First-principles data

CuAu-I ordered InGaAs2 (P-4m2) by DFT-PBEsol -> unit-cell edge length a 4.155 Å, c-axis lattice parameter 5.904 Å